Computed values

Na2InBiI6 (R3) by DFT-LDA -> hole mass (harmonic mean over directions) 0.504 m_e
Ta2TiWCo8 (P-4m2), at 8 GPa by r2SCAN meta-GGA -> lattice constant a 4.696 Å, lattice constant c 6.631 Å, density 12.10 g/cm³, mean distance to the nearest neighbour 2.466 Å, shortest distance from Co to its first shell of neighbours 2.335 Å, longest distance from Co to its first shell of neighbours 2.361 Å
Zn2SnSe4 (I-4) by r2SCAN meta-GGA -> formation energy -0.64 eV/atom
SbAuF6 (R-3), same cell size and shape as RuAuF6 by HSE06 hybrid DFT -> calculated smallest direct gap 1.929 eV